Formula, Symmetry, Functional, Remark, Result
Ni2Ir, Cmcm, r²SCAN+rVV10, the magnetic order is undecided, max. atomic moment 0.78 Bohr magnetons; μ0M 0.60 T; absolute spin polarisation at the Fermi level 29 %; energy by which FM order is favored over the best competing order 3 meV per magnetic atom
Ti₅Nb, "Cm, No. 8", r²SCAN, -, max. atomic moment 0.44 Bohr magnetons; μ0M 0.00 T; absolute spin polarisation at the Fermi level 0.00 %
Mo₆Co₇ μ phase, -, r²SCAN, the magnetic order is undecided, max. atomic moment 1.91 Bohr magnetons; μ0M 0.82 T; absolute spin polarisation at the Fermi level 14 %; energy by which FM order is favored over the best competing order 3 meV per magnetic atom
GdAg₃Te₃, "R3̄, No. 148", r²SCAN+rVV10, -, max. atomic moment 7.02 Bohr magnetons; μ0M 0.00 T; energy by which FM order is favored over the best competing order -2 meV per magnetic atom